HSE06 on r2SCAN geometries run on InGaZnO₄ (amorphous, quench rate = 3 K/ps), O atom (bonded to 2 In, 1 Ga and 1 Zn; 3.16 Å from the defect) at interstitial H (charge -1; as H on metal; nearest metals In at 1.9 Å, Zn at 1.9 Å, Zn at 2.5 Å, In at 3.2 Å and In at 3.3 Å) (remark: such values missed their lab check; a learned potential made the glass; usually not the lowest form at this charge; includes a lasting rearrangement of the glass) finished: ¹⁷O C_Q = 2.03 MHz
B3LYP-D4/C-PCM run on the intermediate in the aqueous cleavage of the Si-C bond of Si(OH)3-CH2NH2 (a cluster model of a low-k film, as made or after a plasma) by OH⁻, 3 further explicit waters, etchant at 1 mol/L, associative path; at this point: adduct finished: r(Si–C_leaving) = 1.982 Å
harmonic transition-state theory on optB88-vdW//rev-vdW-DF2 run on reaction Rh(EtCp)(chd)* → Rh(chd)* + (EtCp)* on Rh(111), chd: 1,3-cyclohexadiene (remark: the same calculation in rev-vdW-DF2 missed its lab check on barriers; the path may rise further; only an estimate, as no saddle converged) finished: log10 k_fwd (s⁻¹) at 200 °C = 9.2, log10 k_fwd (s⁻¹) at 300 °C = 9.8, log10 k_fwd (s⁻¹) at 400 °C = 10.2, log10(k_rev/s⁻¹) at 300 °C, per site at unit coverages = -8.2, log10 of the reaction probability per gas-surface collision at 300 °C = 0.0
ωB97M-V/SMD//B3LYP-D4 with no outer waters and a literature proton hydration energy run on aqueous half-reaction [MoOF3(OH)(H2O)]⁻ + e⁻ ⇌ [MoF3(OH)3]²⁻ (remark: this method missed its lab check; the method's mean absolute error on like measurements is 0.49 V; a species may have a lower form) finished: standard reduction potential E° versus the standard hydrogen electrode = -0.90 V
PBEsol on r2SCAN geometries run on AlN in P6₃mc, Sn substituting for N at the I2 intrinsic stacking fault on (0001), charge state -1 (remark: not checked against measurements) finished: dopant segregation energy at the site closest to the fault plane, taken from the side of the polar fault with the lower dopant energy, negative values meaning segregation is favored = -0.137 eV, dopant segregation energy at the most favorable site near the fault, taken from the side of the polar fault with the lower dopant energy, negative values meaning segregation is favored = -0.143 eV
scalar-relativistic r2SCAN run on isolated neutral Be–V diatomic system, lowest electronic state found, positive when V carries the partial positive charge finished: electric dipole moment at an internuclear distance of 1.3 Å = 2.84 D, electric dipole moment at an internuclear distance of 1.4 Å = 3.17 D, electric dipole moment at an internuclear distance of 1.5 Å = 3.72 D, electric dipole moment at an internuclear distance of 1.6 Å = 3.68 D, electric dipole moment at an internuclear distance of 1.8 Å = 3.38 D, electric dipole moment at an internuclear distance of 2 Å = 1.79 D
r²SCAN run on amorphous Ga-Zn mixed oxide with a molar Ga-to-Zn ratio of 1:1, O atom (bonded to 2 Ga and 2 Zn; 3.67 Å from the defect) at an O vacancy (charge 0; the missing O was bonded to 2 Ga and 2 Zn; nearest metals Zn at 1.7 Å, Ga at 1.8 Å, Ga at 1.8 Å, Zn at 2.6 Å and Zn at 3.1 Å) (remark: not checked against measurements; a learned potential made the glass; with the core hole its sign may differ) finished: initial-state oxygen 1s core-electron binding energy minus its mean value in the film without defects = 0.12 eV, initial-state chemical shift of the O 1s XPS binding energy from the same atom's defect-free value = 0.01 eV
B3LYP-D4/C-PCM run on the second transition state in the aqueous cleavage of the Si-O bond of SiF3-OB(OH)2 (a cluster model of borosilicate glass) by HF2⁻, 3 further explicit waters, etchant at 1 mol/L, associative path; at this point: Si-O forms and H transfer finished: r(Si–O_leaving) = 1.670 Å, imaginary frequency magnitude = 89 1/cm, internuclear distance of the nascent Si–O bond = 2.919 Å, forming bond–leaving group bond angle = 74 degrees
optB88-vdW//rev-vdW-DF2 run on adsorbed O atoms on the Si-terminated RhSi(011) facet, MnP prototype, axis order b < a < c, 1.58 nm² surface supercell (remark: not checked against measurements; lies above a mixture of thinner and denser layers in rev-vdW-DF2) finished: average formation energy per adsorbate with respect to O₂ gas, 2.5 adsorbates/nm² = -2.38 eV
LAK run on MgNiGe in Pnma (remark: not checked against measurements) finished: total Fermi surface area, summed over both spins = 21.4 Å⁻², mean Fermi velocity v_F = 6.08 ×10⁵ m/s, Fermi-level DOS per atom = 0.383 states/(eV atom)
PBEsol on r2SCAN geometries run on F-passivated 2×1 Si(100) surface with each dimer atom capped by a single F, one impact of a neutral 25 eV Ar atom, incident along the normal, aimed at a point 0.1 Å from the highest Si atom, on a line that passes 0.59 Å from F 1.5 Å above the top and 0.10 Å from Si at the top, slab at 0 K, at the moment of the greatest force on the projectile (remark: not checked against measurements; one trajectory, not a mean) finished: E_pot − E_pot(slab at rest, projectile at ∞) = 8.12 eV
scalar-relativistic MP2 run on isolated neutral Si–As diatomic system, lowest state found, referenced to the free atoms (remark: not checked against measurements) finished: interaction energy at a separation of 1.1 Å = 49.08 eV, interaction energy at a separation of 1.2 Å = 31.99 eV, interaction energy at a separation of 1.3 Å = 20.05 eV, interaction energy at a separation of 1.4 Å = 11.69 eV, interaction energy at a separation of 1.5 Å = 5.939 eV, interaction energy at a separation of 1.6 Å = 2.089 eV
r²SCAN run on Ir in Fm3̄m, tensile axis [111], superimposed isotropic tension held at 2 GPa, remaining stresses relaxed, with the hydrostatically expanded crystal as the stress and strain reference finished: separation of the neighboring iridium atoms pulled apart most under tensile loading to 0% strain = 2.723 Å, separation of the neighboring iridium atoms pulled apart most under tensile loading to 1% strain = 2.739 Å, separation of the neighboring iridium atoms pulled apart most under tensile loading to 2.5% strain = 2.764 Å, separation of the neighboring iridium atoms pulled apart most under tensile loading to 5% strain = 2.807 Å
r2SCAN-D4//PBE0-D3(BJ) run on gas-phase reaction Se(iBu)Cl → SeCl + iBu finished: BDE at 298 K = 240.1 kJ/mol
rev-vdW-DF2 on r2SCAN+rVV10 geometries run on one Sn atom on free-standing monolayer 1H-WS2 with O in place of one S of the upper face (remark: the same calculation in r2SCAN+rVV10 missed its lab check) finished: binding energy at the global-minimum site with respect to the free atom, positive if bound = 1.10 eV, transition-state energy relative to the isolated atom, for passage through the sheet = 5.69 eV, energy of the lowest-energy site referenced to the adatom on the pristine sheet = -0.07 eV, energy relative to an adatom on the pristine sheet at the transition state for passing through = 6.72 eV
RPBE run on bcc Ta, Au–vacancy pair moving on the Ta sublattice, path: the lowest for long-range travel (remark: the same calculation in PBEsol missed its lab check) finished: volume of migration, defined as +∂E_m/∂p = 2.1 Å3, lowest slope of migration energy vs. tensile biaxial strain in the (110) plane among hop orientations = -48 meV/%, rate of change of the diffusion barrier with equibiaxial tensile strain in the (110) plane, highest value over orientations = 0 meV/%, change in migration barrier per unit tensile strain, uniaxial stress along [100] = -6 meV/%
ωB97X-D3(BJ) run on gaseous Fe(NO)2, name: dinitrosyliron finished: Fe–N distance (center to ligand) = 1.762 Å, N–Fe–N valence angle = 180 degrees
RPBE + harmonic transition-state theory on rescaled r2SCAN geometries and vibrations run on VSi2 in P6222, H migration by the interstitial mechanism, no tunneling, in the slowest direction, within the (001) plane (remark: not checked against measurements) finished: log10 of the diffusion coefficient in m²/s at 100 °C = -12.3, log10 of the diffusion coefficient in m²/s at 400 °C = -9.6, log10 of the diffusion coefficient in m²/s at 800 °C = -8.4, Arrhenius activation energy E_a of diffusion at 400 °C = 0.44 eV, base-10 logarithm of the Arrhenius prefactor for diffusion in m²/s at 400 °C = -6.3
ωB97M-V//ωB97X-D3(BJ) run on dissociative electron attachment to gas-phase IrF₃(OH) yielding IrF₂(OH)⁻ + F (remark: not checked against measurements) finished: thermodynamic threshold (T = 0 K) = 1.03 eV
HSE06 on r2SCAN geometries run on extra Rh atom in fluorosilicate glass (SiOF) with 7% F, most stable site in each amorphous cell, cell-averaged (remark: not checked against measurements; the glass is a bond-switching model; inside a band) finished: (2+/3+) triple donor level above the valence band = -1.10 eV
CCSD(T)//ωB97X-D3(BJ) run on gas-phase electron-impact dissociative ionization Si(CF₃)F₂ + e⁻ → F⁺ + Si(CF₃)F + 2e⁻ (remark: not checked against measurements) finished: thermodynamic threshold (T = 0 K) = 22.31 eV
ωB97M-V/C-PCM//B3LYP-D4 run on aqueous oxidation of the Si-H bond of SiH(SiH3)2-H (a cluster model of silicon) by H2O2 with F⁻, 3 further explicit waters, etchant at 1 mol/L, its parts already together, an alternative to the lowest path found, multistep oxidation (remark: this method missed its lab check) finished: free energy of activation ΔG_act (25 °C, max. rise from reactants or any prior minimum) = 127.7 kJ/mol
r2SCAN-D4/SMD//B3LYP-D4 run on breaking of the Si-O bond in a cluster model of SiO₂, Si(OSiH₃)₃-OH, on reaction with HF in the aqueous phase, 3 added explicit waters, c(etchant) = 1 mol/L, along the associative path (remark: this method missed its lab check) finished: ΔG of the reactant complex vs. separated reactants (25 °C) = 19.1 kJ/mol, Gibbs activation energy ΔG‡ of TS1 measured from the separate reactants (2 H transfers with formation of the Si-F bond, 25 °C) = 52.5 kJ/mol, Gibbs free energy of the first intermediate (adduct) relative to the separated reactants at 25 °C = 43.2 kJ/mol, Gibbs free energy of TS2 (2 H transfers) relative to the separated reactants at 25 °C = 42.2 kJ/mol, second-intermediate free energy referenced to the free reactants (adduct, 25 °C) = 24.7 kJ/mol, Gibbs energy ΔG of the Si–O bond-breaking transition state TS3 at 25 °C referenced to infinitely separated reactants = 40.6 kJ/mol
r2SCAN+rVV10 run on bare Ru(0001), reaction TiCl3* → TiCl2* + Cl* (further dissociation; following TiCl4 → TiCl3* + Cl*; the grafted Ti is bonded to three Ru of the surface), 1.01 nm² cell (remark: the saddle covers only a later part of the step) finished: transition-state Bader charge of the reacting Ru atom = 0.12 e, transition-state Bader charge of the reacting Ti atom = 1.50 e, transition-state Bader charge of the reacting Cl atom = -0.51 e
scalar-relativistic MP2 run on isolated neutral Ge–Bi diatomic system, lowest state found, referenced to the free atoms (remark: not checked against measurements) finished: interaction energy at a separation of 0.8 Å = 595.5 eV, interaction energy at a separation of 0.9 Å = 364.5 eV, interaction energy at a separation of 1 Å = 225.1 eV
rev-vdW-DF2 run on Ca single atom on defective free-standing 1H-TaS₂ monolayer with one missing Ta atom, at its most stable site finished: atom–sheet distance, measured from the sheet's mid-plane = 0.02 Å, net Bader charge of Ca = 1.34 e, Hirshfeld atomic spin moment, Ca = 0.00 μB, total spin magnetic moment = 0 μB, closest Ca–S distance = 2.69 Å, closest Ca–Ta distance = 3.35 Å
r2SCAN with HSE06 band edges run on β-Si₃N₄ in P6₃/m, Mg atom occupying a Si lattice site (Mg(Si)) (remark: the host's gap may be too narrow) finished: (2-/-) double acceptor level above the valence band = 1.62 eV, (2-/-) double acceptor level below the conduction band = 4.15 eV
LAK on r2SCAN geometries run on amorphous In-Ga mixed oxide with a molar In-to-Ga ratio of 1:2, In atom (bonded to 5 O; 3.24 Å from the defect) at an O vacancy (charge +2; the missing O was bonded to 1 In and 2 Ga; nearest metals Ga at 1.7 Å, Ga at 1.9 Å, In at 2.2 Å, In at 3.2 Å and Ga at 3.5 Å) (remark: such values missed their lab check, which had only other elements; a learned potential made the glass) finished: C_Q(¹¹⁵In) = 281 MHz
r2SCAN-D4//PBE0-D3(BJ) run on gas-phase reaction BiF3 + H2O → BiF2(OH) + HF (remark: not checked against measurements; the saddle lies below the separated products; the barrier from the reactants' complex may be much higher) finished: single-step enthalpy of the transition state relative to separated reactants at 298 K = -5.0 kJ/mol
r2SCAN ΔSCF run on bixbyite In2O3 in Ia-3, N on O's site, charge -1, atom: In with 1 N at 2.14 Å and 5 O at 2.16 to 2.30 Å, 2.1 Å from the defect (remark: such values missed their lab check, which had only other elements) finished: In 3d core-level shift relative to the same site in the perfect crystal = -0.72 eV, In 3d core-level shift with respect to the site-averaged pristine bulk value = -0.70 eV, initial-state term of ΔE_B(In 3d) (defective minus perfect crystal, same site) = -0.60 eV, ΔE_B(In 3d) due to final-state effects (vs. the same site in the pristine host) = -0.12 eV
DD-PBE0 run on hydrogen interstitial defect in amorphous In-Ga-Zn oxide of metal composition In:Ga:Zn = 4:2:3, 168-atom supercell, sample 5, E_F at the CBM, referenced to ½H₂ (remark: a learned potential made the glass; the activation energy is too high, to judge by measurements) finished: E_f + E_m (lowest formation energy, long-range migration barrier), q = +1 = 0.59 eV
ωB97M-V//r2SCAN+rVV10 run on low-cristobalite SiO₂(101) with 4.9 single silanol groups per square nanometre, reaction O-SiMe2(NMe2)* + H2 → O-SiHMe2* + HNMe2 (co-reactant's ligand exchange; following O-H* + SiMe2(NMe2)2 → O-SiMe2(NMe2)* + HNMe2; the grafted Si is bonded to one O of the surface), surface cell area 1.63 nm² (remark: not checked against measurements) finished: binding energy before reaction (negative if bound) = -0.08 eV, E(separated products) − E(separated reactants) = 0.91 eV, reaction energy to the adsorbed product state, referenced to the separated reactants, before desorption = 0.65 eV, ΔE_des of the gaseous product = 0.26 eV